Formula & System & Method & Remark & ²H quadrupole coupling constant C_Q [MHz] & η$_Q$ \\
\hline
amorphous phase of InGaZnO$_4$ (3 K/ps quench) & H atom (of a hydroxyl; nearest O at 0.990 and 1.70 Å; its O has Zn at 1.94 Å (which has 4 O), In at 2.11 Å (5 O)) at interstitial H (charge +1; as a hydroxyl; nearest metals Zn at 2.5 Å, In at 2.6 Å, Ga at 2.9 Å, Zn at 2.9 Å and Zn at 3.1 Å) & r2SCAN & such values missed their lab check, which had only other elements; a learned potential made the glass; includes a lasting rearrangement of the glass & 0.214 & 0.04 \\